rVV10 gives a Se-for-S substitution (site 1 of 4) in TaSn₃S₈ (P2/m, no. 10) (1 in every 16 substituted) a substitution energy E_sub of 0.31 eV.

MACE-MPA-0 (machine-learned potential) predicts that a Cu-for-Zn substitution in Ca₂ZnN₂ (I4/mmm, no. 139) (1 in every 5 substituted) has a substitution energy E_sub of 0.54 eV.

r2SCAN+rVV10 predicts that the (110) TaNbMoMn surface (P4mm, no. 99) (13.2 Å thick film) (remark: doubtful: the cells may be in different spin or electronic states, so their differences needn't come from the stated change) has a work function φ of 4.63 eV.

r2SCAN meta-GGA gives an In-for-Si substitution (4-fold site) in Ce₂Si₇ (Cmmm, no. 65) (1 in every 28 substituted) an electronic density of states near the Fermi level (within about 0.4 eV) of 0.991 states/eV per atom.

DFT (PBEsol) predicts that a Sb-for-Bi substitution in Au₄In₇Bi (P4̄3m, no. 215) (1 in every 4 substituted) has a substitution energy E_sub of -0.07 eV.

DFT (PBEsol) predicts that the (112̄0) FeCo₃Ni₄ surface (R3m, no. 160) (3.7 Å thick film) has an electronic density of states near the Fermi level (within about 0.2 eV) of 1.485 states/eV per atom, a spin polarisation of the electronic states near the Fermi level of -68.81 % and a largest local spin magnetic moment μ_spin of 2.901 μ_B.

HSE12 gives a (112̄0)-oriented film of KScSe₂ (slab thickness of about 14 Å, indexed in the ordered cell, K atoms nearest the surface replaced with Cs) a calculated minimum vertical band gap of 2.771 eV.

r2SCAN meta-GGA predicts that a neutral Mg vacancy (site 3 of 3) in Mg₃MoO₆ (R3, no. 146) (relative to the pure elements, supercell of 70 atoms) has an E_form of 8.72 eV.

r2SCAN+SOC gives Pt₄Cu₂Al₉ (P1̄, no. 2) an electronic density of states near the Fermi level (within about 0.4 eV) of 0.204 states/eV per atom.

DFT (PBEsol) predicts that CdHg₂Te₃ (Pmm2, no. 25) has a VRH shear modulus G of 13.89 GPa, a Young's modulus (Voigt–Reuss–Hill average) of 37.52 GPa and a Poisson's ratio (Hill) of 0.350.

PBEsol+D3 predicts that the (101̄1) hexagonal lanthanum oxide surface (8.9 Å thick film) has a surface energy γ of 1.61 J m-2.

HSE06 hybrid DFT gives the (110) TiPd₂Zn₃ surface (P4mm, no. 99) (9.0 Å thick film) a work function φ of 4.41 eV.

vdW-DF3-opt1 predicts that the (100) Ba₃Au₄ surface (Immm, no. 71) (10.9 Å thick film) has a work function φ of 3.17 eV.

r2SCAN meta-GGA gives a neutral Hf vacancy in HfPdSi (Pnma) (24-atom cell) an average outward relaxation of the first-neighbor shell around the defect of -0.025 Å and a largest displacement of a host atom of 0.099 Å.

HSE06 hybrid DFT gives the (001) AuSn₄Sb surface (C2/c, no. 15) (5.9 Å thick film) a calculated energy band gap of 0.00 eV.

r2SCAN meta-GGA gives a neutral Pt vacancy in ScHf2Pt2 (P4/mbm) (30-atom cell) an average outward relaxation of the first-neighbor shell around the defect of -0.062 Å and a largest displacement of a host atom of 0.176 Å.